DFT results

Q: What does r2SCAN+rVV10 give for Ca6 O8 Sn1 in Fm3̄m, no. 225?
A: The V/N is 14 Å3/atom.

Q: What does r2SCAN+U give for O7 V3 in C2/c, no. 15?
A: The V/N is 12 Å3/atom.